Computed values

According to transition-state theory on optB88-vdW//r2SCAN+rVV10, the reaction [CHO2]* + MoO2Cl2 → Cl* + [CHO2]MoO2Cl* at a full inhibitor layer of HCOOH (bound by HCOOH → CHO2* + ½ H2; 5.6 per nm²) on bare TiN(100) slab (1.78 nm² supercell, gas pressure 10 Pa) (remark: not checked against measurements; from a constrained structure, not a true saddle; in the adsorbed product the ligand only bridges to the surface; the constraint may raise the top; the product can fall back, so it assumes a further step that takes 1 s; with estimated vibrations) has a log10(r$_{net}$ / s⁻¹) per site at 250 °C, competing reactions neglected of -12.9, a log10(r$_{net}$ / s⁻¹) per site at 400 °C, competing reactions neglected of -13.2 and a log10(r$_{net}$ / s⁻¹) per site at 550 °C, competing reactions neglected of -13.3.

At the rev-vdW-DF2//r2SCAN+rVV10 level, RuO4 adsorbed on a full inhibitor layer of (dimethylamino)trimethylsilane (bound by SiMe3(NMe2) + H* → SiC3H9* + C2H7N; 0.7 per nm²) on methylated amorphous SiO2 (a model of SiOCH), with 2.8 Si-CH3 and 1.4 OH per nm² (1.45 nm² cell) (remark: not checked against measurements; one patch of a glass that a learned potential made; the slab may have a lower form) shows an adsorption energy for molecular (undissociated) adsorption, negative if favourable of -0.47 eV.

At the ωB97X-D3(BJ) level, the reactant complex of the gas-phase reaction Al(CH3CH(CH3)O)(CH3)2 + SiF(OSiH3)3 → Al(CH3)2F + Si(OSiH3)3(OCH(CH3)2) (singlet; second reactant: a molecular model of a fluoride; surface modeled: silica) shows an interatomic distance R(Al-O) for the bond cleaved during the reaction of 1.88 Å, a Mayer bond index of the Al-O bond that the reaction cleaves of 0.55, an interatomic distance R(Si-F) for the bond cleaved during the reaction of 1.67 Å, a Mayer bond index of the Si-F bond that the reaction cleaves of 0.97, a separation of the aluminum and fluorine atoms between which the reaction forms a bond of 4.14 Å and a Mayer bond order of the Al–F bond formed in the reaction of 0.00.

At the GGA-PBEsol level, Al on Hf's site in a stack of monoclinic HfO$_2$(001) between TiN(111) electrodes (in monoclinic HfO$_2$, 3.1 Å from the outermost electrode layer at interface 1, site with 6 O nearest neighbours, areal density 6.3×10¹³ cm⁻²) (remark: one site in one model) shows an electron transfer to the electrode from the defect (QTAIM/Bader), number of electrons of -0.19 and a charge state of the Al atom by Bader charge partitioning of 2.53 e.

At the r2SCAN on r2SCAN+rVV10 geometries level, an O atom (bonded to C and Ni; one of 4 alike) of gaseous bis(acetylacetonato)nickel (Ni(acac)2) (molecule in isolation) shows a Bader atomic charge q(O) in the electronic ground state of -1.12 e and a Bader charge on core-ionised O, counting the hole's positive charge of -0.70 e.

At the r²SCAN level, the O$_{i}$–H$_{i}$ center in ordered Hf$_{0.5}$Zr$_{0.5}$O$_2$ (space group No. 7) (polar orthorhombic, layer-by-layer Hf/Zr ordering on (001), defect charge +1, O site (nearest neighbors: 2 Zr at 2.04–2.16 Å, 1 Hf at 2.13 Å)) (remark: such values missed their lab check) shows an initial-state shift in O 1s core-electron binding energy (ΔCEBE) from its perfect-crystal value, for a single atom 4.9 Å from the defect center of 0.32 eV.

According to optB88-vdW//rev-vdW-DF2, the decomposition of surface-bound NH$_3$ to surface-bound NH$_2$ and H on Ru(10$\bar{1}$5) with 8.9 coadsorbed O atoms per nm² (surface cell area 1.35 nm²) (remark: the same calculation in rev-vdW-DF2 missed its lab check on clean surfaces' barriers; the barrier may be too high, as the path starts above the reactants' lowest state; the layer rearranges into a higher form than its reference, and a lower one may exist; the search may have missed a lower arrangement of the layer) has a transition-state destabilisation relative to the clean surface, both energies referenced to the gas (positive = less stable) of 0.52 eV.

According to binary-encounter-Bethe (BEB) theory on Hartree-Fock orbitals with an ωB97M-V threshold, gaseous ZrCp(NMe2)3 (name: (cyclopentadienyl)tris(dimethylamido)zirconium) (remark: not checked against measurements; Hartree-Fock's electronic state may differ from DFT's) has a maximum total electron-impact ionization cross section of 38.4 Å² and an electron energy at the ionization cross section maximum of 75 eV.

At the a collision-limit estimate on r2SCAN-D4//PBE0-D3(BJ) level, the gas-phase reaction ZrCp2(NH2)2 → ZrCp2(NH2) + NH2 (remark: not checked against measurements) shows a log10 of the upper limit to the high-pressure-limit rate constant (s⁻¹) at 200 °C of -17.1, a log10 of the upper limit to the high-pressure-limit rate constant (s⁻¹) at 300 °C of -11.0 and a log10 of the upper limit to the high-pressure-limit rate constant (s⁻¹) at 400 °C of -6.8.

At the PBEsol on HSE06 geometries level, an O$_{N}$ center in hexagonal BN (at the measured lattice, charge 0, spin 1/2, about Cs symmetry, nucleus: N with 3 B at 1.43 to 1.46 Å, 2.91 Å from the atom with the most spin, mean of 2 alike) shows an isotropic ¹⁴N hfcc of 1.12 MHz, a nitrogen-14 anisotropic hyperfine parameter (A∥ − a)/2 of 0.12 MHz, a ¹⁴N quadrupole coupling constant e²qQ/h of 0.22 MHz and a spin-up minus spin-down electron count in the atom's Voronoi cell of 0.004 electrons.

According to transition-state theory on optB88-vdW//r2SCAN+rVV10, the reaction O-H* + Hf(NMe2)4 → O-Hf(NMe2)3* + HNMe2 (Hf(NMe2)4 = tetrakis(dimethylamido)hafnium) at a full inhibitor layer of acetic acid (bound by AcOH + OH* → C2H3O2* + H2O; 4.1 per nm²), less one molecule per cell, on amorphous TiO2 with 4.1 OH per nm² (1.46 nm² cell, gas at 10 Pa) (remark: not checked against measurements; one patch of a glass that a learned potential made; with estimated vibrations) has an Arrhenius activation energy for desorption of the gaseous product at 250 °C of 0.62 eV and a log10 k in s⁻¹ for the product desorption step at 250 °C of 12.0.

According to r²SCAN, a Mo$_{Hf}$ center in monoclinic HfO$_2$ (most stable geometry for each charge state) (remark: not checked against measurements) has a V$_{rel}$ (q = 0) of -2.5 Å3.

At the RPBE//rev-vdW-DF2 level, Al(N(CH3)2)3Cl adsorbed on Al/Ir-terminated IrAl(110) (remark: the same calculation in rev-vdW-DF2 missed its lab check) shows a ΔE$_{form}$, energy zero set by solid Al and CH$_4$, NH$_3$, HCl and H$_2$ gases of 5.30 eV.

At the r2SCAN+rVV10 level, w-AlN:Sc with Sc at 37.5% of cation sites (zero stress, single Al$_{30}$Sc$_{18}$N$_{48}$ SQS, homogeneous polarization switching via the nonpolar h-BN-like phase) (remark: not checked against measurements; probably an upper bound) shows a ΔE$_{sw}$ (switching barrier) of 63.3 meV per formula unit.

According to LAK on r2SCAN geometries, an O atom (bonded to 2 Ga and 1 Zn; 2.95 Å from the defect) at an O vacancy holding one H (charge -1; as H on metal; the missing O was bonded to 1 In and 2 Ga; nearest metals Ga at 1.6 Å, In at 2.3 Å, Ga at 2.6 Å, Zn at 3.5 Å and Ga at 3.5 Å) in low-density non-crystalline InGaZnO$_4$ (mass density 5.53 g/cm³) (remark: such values missed their lab check; a learned potential made the glass; metals trap two of the electrons, and in HSE06 such forms are almost never as stable as charge +1; includes a lasting rearrangement of the glass) has a ¹⁷O quadrupolar coupling constant C_Q of 4.74 MHz.

According to r2SCAN+rVV10, iron interstitial embedded in the layer of an unsupported 2H-MoS$_2$ monolayer (remark: the same atoms are lower as another defect; such values missed their lab check) has a (+/2+) thermodynamic transition level above the valence band edge of -0.50 eV, a (+/2+) thermodynamic transition level below the conduction band edge of 2.27 eV, a vacuum-aligned ε(+2/+1) of -6.66 eV, a (0/+) thermodynamic transition level above the valence band edge of 0.80 eV, a (0/+) thermodynamic transition level below the conduction band edge of 0.97 eV and a vacuum-aligned ε(+1/0) of -5.36 eV.

At the ωB97M-V//r2SCAN+rVV10 level, the reaction Al* + 3 F* + 2 HCl(g) → Al vacancy + AlFCl2(g) + 2 HF(g) at a top Al atom (originally bonded to 4 F and 2 O) on amorphous AlOF (in a rebuilt form of the surface, 1.39 nm² cell) (remark: r2SCAN+rVV10 missed its lab check on which materials etch; one site of one small amorphous model) shows a net reaction energy per atom removed of 5.83 eV.

According to HSE06 on r2SCAN geometries, an O vacancy holding one H (charge 0; as H on metal; the missing O was bonded to 1 In and 2 Ga; nearest metals Ga at 1.6 Å, Ga at 1.9 Å, In at 2.5 Å, Zn at 3.3 Å and In at 3.5 Å) in a-InGaZnO (In:Ga:Zn = 1:3:2) (remark: not checked against measurements; a learned potential made the glass; it may ionize in a larger cell; this form is never the stable one in HSE06) has a square root of the second central moment of the full EPR spectrum due to In, Ga and H hyperfine interactions of 128.2 mT, an overall ESR hyperfine broadening from In, Ga and H nuclei (standard deviation σ, single dominant nucleus excluded) of 78.9 mT and a fractional spin participation ratio in a supercell of approximately 170 atoms of 0.034.

At the ωB97X-D3(BJ) level, gaseous PO2I⁻ (doublet, anion of: iododioxophosphorus) shows a P–O distance (center to ligand) of 1.486 Å, a R_P–I of 2.653 Å, an iodine–phosphorus–oxygen angle of 107 deg and an angle O-P-O of 125 deg.

According to PBE0-D3(BJ)//ωB97X-D3(BJ), the gas-phase dissociation Hf(OiPr)3 → Hf(OiPr)2 + OiPr (remark: not checked against measurements) has a 0 K bond dissociation energy of 4.94 eV.

At the r2SCAN-D4/SMD//B3LYP-D4 with 12 explicit outer waters level, the reaction of [ZrCl$_3$(OH)(H$_2$O)$_2$] with H⁺ and Cl⁻ in water to give [ZrCl$_4$(H$_2$O)$_2$] and H$_2$O (remark: not checked against measurements, and ωB97M-V/SMD's mean absolute error on binding constants is 1.8 log units) shows a logarithm of the equilibrium constant (log_10 K) at 25 °C of -6.6.

According to optB88-vdW//rev-vdW-DF2, the Al(CH3)3* + RuCl4* → Al(CH3)3Cl* + RuCl3* step on the (100) surface of RuAl with Al termination (remark: the same calculation in rev-vdW-DF2 missed its lab check; close to its periodic image, so may depend on the cell's size; further bonds break past the saddle) has an E$_a$ relative to separately adsorbed reactants of 0.56 eV.

According to CCSD(T)//ωB97X-D3(BJ), the ZrCl⁺ + H + 2e⁻ channel in electron ionization of gaseous ZrHCl (remark: not checked against measurements) has a thermochemical onset at 0 K of 9.65 eV.

According to optB88-vdW//rev-vdW-DF2, Ti(CH$_3$)_ad → Ti(CH$_2$)_ad + H_ad on TiSi$_2$(021) (C49 phase, Si termination, axes b > c > a) (remark: the same calculation in rev-vdW-DF2 missed its lab check; the barrier may be too low, as DFT didn't follow the whole path) has an activation energy from the adsorbed reactant of 0.94 eV.